Within r²SCAN+rVV10, a MoCrCN(112̄0) slab (space group P3̄m1) (6.9 Å film) (remark: doubtful) is found to have a net spin moment of 0.3 Bohr magnetons per atom.
Within hybrid DFT (HSE06), an AgBSe₂(110) slab (space group I4̄2d) (8.0 Å film) is found to have a calculated bandgap energy of 2.6 eV.
Within PBEsol+DMFT, a neutral Pt vacancy (11-fold site) in CrPt5P (space group P4/mmm) (28-atom cell) is found to have a largest long-lived d-shell local moment in the paramagnetic state of 3.724 μB and a largest instantaneous d-shell magnetic moment of 3.921 μB.
Within hybrid DFT (HSE06), Pd8PtTe6 (space group P1) (far pair) (remark: doubtful: it includes the strain energy of another functional's geometry) is found to have a binding energy Eb of the defect pair (negative for attraction) of 0.106 eV.